Computed values

r2SCAN gives BaCaPdAg (#5) a DOS within ~0.4 eV of E_F of 0.468 states/eV per atom, a VRH shear modulus G of 15.50 GPa, an E_Hill of 40.50 GPa, a Poisson's ratio (Voigt–Reuss–Hill average) of 0.307, a longitudinal wave speed c_L in a polycrystal of 3.155 km/s and a S-wave velocity of the polycrystalline material of 1.666 km/s.
HSE06 gives Zn substituting for Ga (site 2 of 2) in Ga4Al3Sb7 (R3) (1 in 8) a calculated max. energy gap near E_F of 1.235 eV and a calculated ε(lowest unoccupied) − ε(highest occupied) of 0.000 eV.